When Cr2CoGe (F-43m) is calculated with SOGGA (remark: doubtful), the average DOS within approximately ±0.4 eV of the Fermi level is 0.956 states/eV per atom, the electron spin polarization in an energy window around E_F is 67.45 % and the highest spin magnetic moment among all atomic sites is 1.631 Bohr magnetons. When Mg2In5Bi (Pbam) is calculated with r2SCAN meta-GGA, the average DOS within approximately ±0.4 eV of the Fermi level is 0.408 states/eV per atom. When tetragonal Cu2 Ir1 Ni1 (P4mm) is calculated with HSE12s, the calculated band-gap energy is 0.00 eV. We ran PET-OMat-S (machine-learned potential) on orthorhombic Ba2 Si3 (Cmcm) and found that its formation energy is -0.37 eV atom⁻¹. We ran DFT (PBEsol) on rhombohedral O12 Ta1 Y6 (R-3) and found that its formation energy is -3.45 eV atom⁻¹. We ran PET-OMAD-S (machine-learned potential) on orthorhombic Au6 Cu3 In4 Pd3 (Fmmm) and found that its V/N is 16.2 Å³ per atom. We ran PET-OMAD-S (machine-learned potential) on the (101) surface of tetragonal Pd4 Rh1 Zn5 (P4/mmm) (11.9-Å-thick slab) and found that its E_surf is 1.87 J/m2. We ran mBEEF on Ca substituting for Na in Rb2Na2ThO4 (C2/m) (1 in 6) (remark: doubtful: it includes the strain energy of another functional's geometry) and found that its substitution energy is -0.87 eV. When the (010) surface of orthorhombic Co7 Rh3 (Amm2) (12.8-Å-thick slab) is calculated with r2SCAN meta-GGA, the E_surf is 2.29 J/m2. When Sc substituting for Ni in NiAl2O4 (I41/amd) (1 in 4) is calculated with HISS, the average DOS within approximately ±0.4 eV of the Fermi level is 0.000 states/eV per atom, the net spin magnetization integrated over the cell is 5 Bohr magnetons and the highest spin magnetic moment among all atomic sites is 1.746 Bohr magnetons. When monoclinic Ba1 Ge1 Pb1 Sr1 (C2) is calculated with DFT (PBEsol), the average DOS within approximately ±0.4 eV of the Fermi level is 0.454 states/eV per atom. When the (11-20) surface of Ta2BP (P63/mmc) (8.3 Å film) is calculated with HSE06 hybrid DFT (remark: doubtful: it includes the strain energy of another functional's geometry), the E_surf is 3.42 J/m2. We ran r2SCAN meta-GGA on the neutral point defect Va_Si (next to 5 Fe and 3 Mn) in trigonal Fe1 Mn1 Si1 (P3m1) (pure-element reservoirs, 36-atom supercell) (remark: not the ground state; doubtful) and found that its E_form is 3.06 eV. We ran DFT (PBEsol) on the point defect In_Zn (site 1 of 3) in monoclinic Mg2 Se2 Te3 Zn3 (Cm) (sublattice concentration 1/9) and found that its substitution energy is 1.20 eV. When the (110) surface of tetragonal N2 Sc1 Zr1 (P4/mmm) (11.3-Å-thick slab) is calculated with HLE17, the average DOS within approximately ±0.2 eV of the Fermi level is 0.306 states/eV per atom. We ran DFT (PBEsol) on tetragonal As1 B1 Si2 (I-42d) and found that its V/N is 16.2 Å³ per atom. We ran HSE06 hybrid DFT on the (100) surface of triclinic Ag1 O6 V2 (P-1) (13.8-Å-thick slab) and found that its calculated band-gap energy is 1.57 eV. We ran r2SCAN meta-GGA on the (110) surface of tetragonal O1 Sc1 Ti1 (P4/nmm) (6.6-Å-thick slab) and found that its average nearest-neighbour interatomic distance is 2.133 Å, its distance between the top and bottom atomic planes of the slab is 4.562 Å and its minimum interatomic distance is 2.093 Å. We ran HSE06 hybrid DFT on the point defect Be_Al (site 1 of 2) in monoclinic Al2 As8 Ga3 In3 (Cm) (sublattice concentration 1/6) (remark: doubtful: it includes the strain energy of another functional's geometry) and found that its substitution energy is 1.71 eV. We ran DFT (PBEsol) on Si5C3 (I-42m) and found that its G_Hill is 128.2 GPa, its polycrystalline Young's modulus (Hill) is 307.3 GPa, its C11 is 298.2 GPa, its C12 is 106.8 GPa, its C13 is 110.5 GPa and its C33 is 279.6 GPa. We ran r2SCAN meta-GGA on the neutral point defect Va_N (next to 1 B) in trigonal Al1 B1 N2 (P3m1) (pure-element reservoirs, 36-atom supercell) (remark: doubtful) and found that its E_form is 5.13 eV. When monoclinic N6 Sc1 Y5 (C2/m) is calculated with r2SCAN meta-GGA, the V/N is 14.2 Å³ per atom. When orthorhombic Co1 Hf2 N2 (Fmmm) is calculated with DFT (PBEsol), the net magnetic moment μ is 0.00 μ_B/atom. When the point defect Fe_Co in rhombohedral Co1 F6 Sn1 (R-3) (sublattice concentration 1/4) is calculated with r2SCAN+rVV10, the net spin magnetization integrated over the cell is 13 Bohr magnetons and the highest spin magnetic moment among all atomic sites is 3.639 Bohr magnetons. When the (11-20) surface of V4ZnGeC2 (P-6m2) (7.3 Å film) is calculated with DFT-LDA (remark: doubtful: it includes the strain energy of another functional's geometry), the E_surf is 3.13 J/m2. We ran SG4 on a neutral Hf vacancy (next to 4 Se and 2 Te) in HfSeTe (Cm) (27-atom cell, from the pure elements) (remark: doubtful: it includes the strain energy of another functional's geometry) and found that its E_form is 5.54 eV. When the neutral point defect Va_Pd (8-fold site) in rhombohedral Pd2 Te3 (R-3) (40-site supercell) is calculated with HSE06 hybrid DFT, the average DOS within approximately ±0.4 eV of the Fermi level is 0.409 states/eV per atom. When Mn substituting for Ru in Ta6CrRu (I4/mmm) (1 in 4) is calculated with HSE12s, the average DOS within approximately ±0.4 eV of the Fermi level is 0.604 states/eV per atom. When La2MnIr4As3 (C222) is calculated with r2SCAN meta-GGA (remark: not the ground state), the average DOS within approximately ±0.4 eV of the Fermi level is 0.460 states/eV per atom, the electron spin polarization in an energy window around E_F is -15.85 % and the highest spin magnetic moment among all atomic sites is 3.819 Bohr magnetons. We ran LAK on the point defect Co_Rh in rhombohedral K1 O2 Rh1 (R-3m) (sublattice concentration 1/7) (remark: doubtful: it includes the strain energy of another functional's geometry) and found that its substitution energy is -0.28 eV. When the point defect As_P (site 3 of 4) in orthorhombic Ga7 In1 P8 (Amm2) (sublattice concentration 1/16) is calculated with DFT (PBEsol), the calculated largest energy gap near the Fermi level is 1.312 eV and the calculated HOMO-LUMO energy gap ΔE_HL is 1.312 eV. We ran r2SCAN+D3(BJ)-ATM on the (11-20) surface of rhombohedral Br6 Sn1 Zr1 (R-3) (6.8-Å-thick slab) and found that its ionization potential is 6.94 eV.